According to r2SCAN, Ge2 Si7 Sn1 (Cm) has a direction-averaged hole mass mh (harmonic mean) of 0.197 m_e, a largest normal-mode wavenumber at the simulation cell's Brillouin-zone center of 492.1 1/cm and an excess enthalpy over a mechanical mixture of Imm2 SnGe9 and Imm2 SnSi9 of 9.053 meV/atom.
According to PBEsol, Li1 Na2 S3 Sb1 Se1 (Cm) has a direction-averaged hole mass mh (harmonic mean) of 0.918 m_e.
According to TM, Ca1 S3 Sn2 (P-3m1) has a direction-averaged hole mass mh (harmonic mean) of 0.207 m_e.
At the r2SCAN+SOC level, C4 Ca1 Hg1 N4 S4 (I-4) (remark: doubtful) shows a direction-averaged hole mass mh (harmonic mean) of 3.207 m_e.